crystal  symmetry  case  theory  remark  theoretical VBM–CBM gap [eV]
RhRuLa  Imma, No. 74  -  HSE06  -  0.00
layered NbLiO₂  -  +2% biaxial strain in (101̄0), no Poisson relaxation  HISS  -  2.55
Ruddlesden-Popper Ba2SnO4  I4/mmm  -0.8% biaxial strain in the (001) plane  DD-RSH-CAM  -  5.81
spinel In₂CdO₄  Fd3̄m, No. 227  under uniaxial strain of -0.5% in the [001] direction  HSE06  -  2.54
NiFeSi₈  Cmmm, No. 65  -  HSE06  -  0.00
ZnNbHf₂  P4/mmm, No. 123  -  PBEsol  -  0.00
V₄NbGe  Cmmm, No. 65  -  BLYP  -  0.00
BaGa2Te4  Cccm  -  HISS  -  1.60
ZnPdLa₂As₂O₂  P4̄m2, No. 115  +2.4% biaxial strain in (110), no Poisson relaxation  r2SCAN  -  0.00
BaLaCa2Pt  P4/mmm  -  HSE06  -  0.00
Sb₃AlN₃P  P3m1, No. 156  -  SOGGA  doubtful: it relaxed to a cell whose proportions differ from the given one's by over 8%  0.00
Sr₂BaS₃  P3̄m1, No. 164  -  PBE0  -  3.94